Computed values

Within GGA-PBEsol, Ga<sub>2</sub>YInAl<sub>2</sub>N<sub>6</sub> [Cm, No. 8] is found to have an atomic volume of 10.4 Å3/atom.
Within optB86b-vdW, ordered Cd<sub>0.5</sub>Hg<sub>0.5</sub>Te(11-20) [P3m1, No. 156] (4.6 Å film) is found to have a VBM depth below vacuum of 5.44 eV.
A (010) film of Sn2GeSi (about 8 Å thick (on the ordered crystal's own axes)) was studied in GGA-PBEsol, where its a equals 5.984 Å, its lattice constant b equals 5.994 Å, its average distance from each atom to its closest neighbor equals 2.610 Å and its thickness d from the bottommost to the topmost atom equals 5.664 Å.
In<sub>i</sub><sup>0</sup> in ordered Ga<sub>0.25</sub>In<sub>0.75</sub>N [P-43m, No. 215] (32-atom cell, from the pure elements) was studied in r²SCAN, where its defect formation energy equals 6.04 eV.
Within GGA-PBE, MoP [P-6m2] is found to have an electronic DOS in a window of about ±0.2 eV centered on the Fermi energy of 0.391 states/eV per atom and an average v<sub>F</sub> of 6.207 10⁵ m/s.
A sheet of beta-indium monoselenide [P6<sub>3</sub>/mmc, No. 194] (2 layers) was studied in PBE+D3(BJ), where its effective mass of electrons equals 0.16 m_e.
Within GGA-PBE, V<sub>Sn</sub><sup>0</sup> (site 2 of 2) in tin nitride (Sn<sub>3</sub>N<sub>4</sub>) [P31c, No. 159] (28-atom cell, N-rich) (remark: doubtful: it includes the strain energy of another functional's geometry) is found to have a defect formation energy of 8.66 eV.
Within WC, aluminum fluoride (AlF<sub>3</sub>) [R-3m, No. 166] is found to have a stiffness matrix element C44 of 115.3 GPa, a VRH Poisson's ratio of 0.234, an aggregate compressional wave velocity V<sub>P</sub> of 8.951 km s⁻¹, a transverse acoustic velocity v<sub>T</sub> in polycrystalline form of 5.278 km s⁻¹ and an elastic Debye temperature θ<sub>D</sub> of 762.5 K.